Sr2LaTaO6 in C2/m / r2SCAN / formation energy: -3.4 eV/atom
Na$_{2}$Pb$_{2}$S$_{3}$ in C2/m / HSE06 / formation energy: -0.8 eV/atom
TaPtSe2Te2 in Pm, sheet, 1 layer / optB88-vdW / formation energy: -0.3 eV/atom
ordered Hf$_{0.8}$Ti$_{0.2}$N in I4/m / HSE06 (remark: doubtful: it includes the strain energy of another functional's geometry) / formation energy: -1.8 eV/atom
Ta$_{4}$MoWCo$_{10}$ in Fmmm / MS-B86bl / formation energy: -0.1 eV/atom
Zr2Ni2Li in P4/mbm / PBEsol / formation energy: -0.3 eV/atom
Sn$_{3}$Cu$_{2}$Ag in R-3c / PET-MAD-S 1.6 (machine-learned potential) / formation energy: 0.1 eV/atom
Sc$_{3}$In$_{2}$Ga$_{2}$N$_{7}$ in R3m / PBEsol / formation energy: -0.8 eV/atom
Ag$_{2}$Au$_{6}$Sn in Immm / HSE06 / formation energy: 0.0 eV/atom
Mg3Y3PdCuGa in P-6 / vdW-DF-cx (remark: doubtful: it includes the strain energy of another functional's geometry) / formation energy: -0.5 eV/atom
ordered Cd$_{0.25}$Hg$_{0.75}$Se in P-43m / AM05 (remark: doubtful: it includes the strain energy of another functional's geometry) / formation energy: -0.3 eV/atom
K$_{2}$MgGeSe$_{4}$ in I-42m / SCAN (remark: doubtful: it includes the strain energy of another functional's geometry) / formation energy: -1.1 eV/atom
PtAuAg$_{10}$ in Cm / PBEsol / formation energy: 0.0 eV/atom
Fe$_{2}$Co$_{2}$PtNi in P-3m1 / r2SCAN+rVV10 (remark: doubtful: it includes the strain energy of another functional's geometry) / formation energy: -0.2 eV/atom
Ag8Ga3 in C2/m / optB88-vdW (remark: doubtful: it includes the strain energy of another functional's geometry) / formation energy: 0.0 eV/atom
AcSbOSe2 in P4/nmm, sheet, 1 layer / LDA / formation energy: -1.7 eV/atom